Calculated properties

At the r2SCAN on r2SCAN+rVV10 geometries level, a surface Mo atom (bonded to 10 Mo, and to C of the adsorbate; level with the adsorbate-free surface's top heavy atom; one of 4 alike) beside the adsorbed product of the step AlMe2* → AlMe* + Me* (earlier: AlMe3 monomer dissociates at its bond to Me) on bare Mo(110) (coverage 0.89 per nm²) (remark: the product may have lower forms) shows a ground-state Bader charge of Mo of 0.14 e, a Bader atomic charge q(Mo) in the core-hole final state, hole charge counted of -0.30 e and a highest minus lowest initial-state Mo 3d5/2 core-level shift (CLS) among like atoms of 0.08 eV.